Computed values

crystal & space group & functional & volume [Å³ per atom] \\
\hline
monoclinic NbPtPd$_4$ & P2/m, #10 & r2SCAN-L & 16 \\